DFT results

compound  system  method  remark  out-of-plane IR intensity per cell [km/mol]
α-cristobalite SiO2(101) with 4.9 single silanols per nm²  band of the bend of OH bonded to Hf and Si (mixed with the Si-O stretch of OH bonded to Si; bend of OH bonded to Si; 2 modes per cell) at the reacting site before the step Hf-O-H* + SiH3(NiPr2) → Hf-O-SiH3* + HNiPr2 (earlier: HfCl4 binds at O-H and loses Cl as HCl, then H2O replaces the grafted group's Cl with OH, releasing HCl (three times)), 1.6 nm² cell  r2SCAN+rVV10  not checked against measurements  16